First-principles data

[PBEsol at r2SCAN's lattice] diamond cubic Si [Fd3̄m, No. 227], Cl at an interstitial site (Clᵢ), q = +1, point group C2 (remark: further local modes may be missing): mean Cl–Si distance over 2 neighbors of the defect Cl atom in a 64-site cell with one k-point = 2.166 Å